CeP12Ru4 [Im-3, cubic] by DFT-r2SCAN => mass density 5.80 g cm⁻³, E_hull (compound itself excluded from the hull) -16 meV atom⁻¹, cohesive energy 4.88 eV per atom
Ga2BiSb [I-42d] by optB86b-vdW => mass density 6.32 g cm⁻³, N(EF) 0.04 per eV per atom
InPO4·H2O [P-1, triclinic] by r²SCAN+rVV10 => mass density 4.17 g cm⁻³, E_hull (compound itself excluded from the hull) -8 meV atom⁻¹, cohesive energy 4.70 eV per atom [lab value: density 4.088 g/cm³ (triclinic, calculated from X-ray cell)]
Mn2GaGe [I4mm] by DFT-r2SCAN => mass density 6.67 g cm⁻³, E_hull (compound itself excluded from the hull) 88 meV atom⁻¹, cohesive energy 3.40 eV per atom, N(EF) 0.32 per eV per atom
CuLaNb2O7 [P4/mmm, tetragonal] by DFT-r2SCAN => mass density 4.72 g cm⁻³, E_hull (compound itself excluded from the hull) 59 meV atom⁻¹, cohesive energy 6.49 eV per atom
LaNiSb [P6_3/mmc, hexagonal] by DFT-r2SCAN => mass density 7.42 g cm⁻³, E_hull (compound itself excluded from the hull) 55 meV atom⁻¹, cohesive energy 4.68 eV per atom, N(EF) 0.34 per eV per atom
C15 LaRh2 [Fd-3m, cubic] by DFT-r2SCAN => mass density 10.23 g cm⁻³, E_hull (compound itself excluded from the hull) -91 meV atom⁻¹, cohesive energy 5.66 eV per atom, N(EF) 0.41 per eV per atom
glaserite K1.5Na0.5SO4 by DFT-r2SCAN => mass density 2.73 g cm⁻³, E_hull (compound itself excluded from the hull) -4 meV atom⁻¹, cohesive energy 4.34 eV per atom [lab value: density 2.697 g/cm³ (glaserite)]
CrF6Rb2 [I4/mmm, tetragonal] by DFT-r2SCAN => mass density 3.66 g cm⁻³, E_hull (compound itself excluded from the hull) 6 meV atom⁻¹, cohesive energy 4.17 eV per atom
Li2Pd [P6/mmm] by DFT-r2SCAN => mass density 4.81 g cm⁻³, E_hull (compound itself excluded from the hull) -23 meV atom⁻¹, cohesive energy 2.76 eV per atom, N(EF) 0.23 per eV per atom
CaMn6Sn6 [P6/mmm, hexagonal] by DFT-r2SCAN => mass density 7.02 g cm⁻³, E_hull (compound itself excluded from the hull) 10 meV atom⁻¹, cohesive energy 3.32 eV per atom, N(EF) 0.42 per eV per atom
Cu2MgSnTe4 [I-4, tetragonal] by r²SCAN+rVV10 => mass density 5.50 g cm⁻³, E_hull (compound itself excluded from the hull) 30 meV atom⁻¹, cohesive energy 3.30 eV per atom